First-principles data

rev-vdW-DF2 with spin-orbit coupling predicts that few-layer MoS$_2$ (N = 3) in the AbA CaC AbA configuration (stacking listed bottom to top, anions in uppercase, symmetric dual-gate doping, electronic temperature 300 K, fixed atomic positions) (remark: not checked against measurements) has a carrier fraction in layer 1 (counted from the bottom) at 0.3×10¹³ cm⁻² hole doping of 0.22, a carrier fraction in layer 2 (counted from the bottom) at 0.3×10¹³ cm⁻² hole doping of 0.55, a carrier fraction in layer 3 (counted from the bottom) at 0.3×10¹³ cm⁻² hole doping of 0.22, a fraction of the added charge held by layer 1 from the bottom with the stack doped to 0.3×10¹³ electrons per cm² of 0.22, a fraction of the added charge held by layer 2 from the bottom with the stack doped to 0.3×10¹³ electrons per cm² of 0.56 and a fraction of the added charge held by layer 3 from the bottom with the stack doped to 0.3×10¹³ electrons per cm² of 0.22.
r2SCAN+rVV10 gives few-layer WSe$_2$ (N = 3) in the AbA CaC AbA configuration (stacking listed bottom to top, anions in uppercase, symmetric dual-gate doping, electronic temperature 300 K, fixed atomic positions) (remark: not checked against measurements) a carrier fraction in layer 1 (counted from the bottom) at 0.3×10¹³ cm⁻² hole doping of 0.22, a carrier fraction in layer 2 (counted from the bottom) at 0.3×10¹³ cm⁻² hole doping of 0.55, a carrier fraction in layer 3 (counted from the bottom) at 0.3×10¹³ cm⁻² hole doping of 0.22, a fraction of the added charge held by layer 1 from the bottom with the stack doped to 0.3×10¹³ electrons per cm² of 0.23, a fraction of the added charge held by layer 2 from the bottom with the stack doped to 0.3×10¹³ electrons per cm² of 0.54 and a fraction of the added charge held by layer 3 from the bottom with the stack doped to 0.3×10¹³ electrons per cm² of 0.23.